Simulation summary

With transition-state theory on optB88-vdW//r2SCAN+rVV10, we obtain for bis(ethylcyclopentadienyl)ruthenium adsorbed on a full inhibitor layer of hexamethyldisilazane (bound by SiMe3(NHSiMe3) + H* → SiC3H9* + SiC3H11N; 2.8 per nm²), less one molecule per cell, on amorphous SiO2 with 4.1×10¹⁴ OH/cm² (A = 1.45 nm² per cell) (remark: not checked against measurements; one patch of a glass that a learned potential made; the slab has a lower form; with estimated vibrations) an Arrhenius E_a for molecular desorption at 250 °C of 0.88 eV, a log10 k_des (k_des in s⁻¹) for desorption of the intact molecule at 150 °C of 7.7, a log10 k_des (k_des in s⁻¹) for desorption of the intact molecule at 250 °C of 9.7 and a log10 k_des (k_des in s⁻¹) for desorption of the intact molecule at 350 °C of 11.1.